Calculated properties

Crystal & Case & Method & Remark & Shortest Nb-Rh bond length between adsorbate and surface [Å] \\
\hline
NbCl$_{5}$ on an otherwise clean Rh(111) surface & coverage 1.01 per nm², intact & rev-vdW-DF2 & at best metastable, as a reacted form is lower in r2SCAN+rVV10 & 2.44 \\